{"compound": "RbMgSbI6", "space_group": "P312", "method": "hybrid DFT (HSE06)", "mean electron effective mass [m_e]": 1.29}
{"compound": "AuIn2SnBi", "space_group": "P3m1", "method": "HISS", "volume [Å³/atom]": 27.1}
{"compound": "Sc₂S", "space_group": "P6₃mc", "method": "SevenNet-l3i5 (machine-learned potential)", "volume [Å³/atom]": 20.9}
{"compound": "NaLiTiF₆", "space_group": "P312", "method": "DFT-PBEsol", "remark": "doubtful: two programs disagree under PBEsol", "hole mass (harmonic mean over directions) [m_e]": 2.491}